Calculated properties

Task: estimate the MACE-MPA-0 (machine-learned potential) result for Ba2Cl2O (Ibam, no. 72).
Answer: E_form -2.70 eV atom⁻¹

Task: estimate the SevenNet-0 (machine-learned potential) result for Cd2STe (Cm, no. 8).
Answer: E_form -0.53 eV atom⁻¹

Task: estimate the PET-OMAD-S (machine-learned potential) result for C15 HfV2.
Answer: E_form 0.03 eV atom⁻¹

Task: estimate the rev-vdW-DF2 result for S3SeZr2 (P3m1, no. 156).
Answer: E_form -1.62 eV atom⁻¹

Q: What does DFT (PBEsol) give for CGeMn3 (Pm-3m, no. 221) (remark: doubtful: it includes the strain energy of another functional's geometry)?
A: The E_form is -0.14 eV atom⁻¹.

Q: What does rSCAN give for MoSe6Te2W3 (Pmm2, no. 25) (remark: doubtful: it includes the strain energy of another functional's geometry)?
A: The E_form is -0.49 eV atom⁻¹.

Task: estimate the r2SCAN meta-GGA result for MgS3Zn2 (Cm, no. 8) (Cm ordering).
Answer: E_form -1.19 eV atom⁻¹

Task: estimate the PET-MAD-S 1.6 (machine-learned potential) result for PbGe4S5 (I4/mmm).
Answer: E_form -0.25 eV atom⁻¹

Q: What does r2SCAN meta-GGA give for Au2C2Mg (P-3m1, no. 164) (remark: doubtful: it includes the strain energy of another functional's geometry)?
A: The E_form is 1.20 eV atom⁻¹.

Task: estimate the r2SCAN meta-GGA result for cesium lead bromide (Amm2, no. 38) (remark: doubtful: it includes the strain energy of another functional's geometry).
Answer: E_form -1.60 eV atom⁻¹

Task: estimate the PET-OMAD-S (machine-learned potential) result for CdHgSSe (P3m1, no. 156).
Answer: E_form -0.38 eV atom⁻¹

Q: What does SevenNet-l3i5 (machine-learned potential) give for AlInLaO6Sc (I-4, no. 82)?
A: The E_form is -2.78 eV atom⁻¹.